Q: What does DFT-HSE06 give for triclinic Rb3GaF6 (P-1, triclinic)?
A: The computed band-gap energy is 8.15 eV.

Task: estimate the BLYP result for BaCd2C3N6 (C2/m).
Answer: computed band-gap energy 2.26 eV